DFT results

| formula | system | method | remark | O K-edge absorption cross section at the 1st of 2 peaks [Mb] | X-ray absorption cross-section σ at the 2nd of 2 O K-edge peaks [Mb] |
|---|---|---|---|---|---|
| amorphous InGaZnO4 of low density (4.75 g/cm³) | mean spectrum of 8 random O atoms, defect-free, quenched sample 4, 1 eV broadening, energy scale calibrated to ZnO's measured peak | r2SCAN with half a core hole | not checked against measurements; a learned potential made the glass | 0.91 | 0.95 |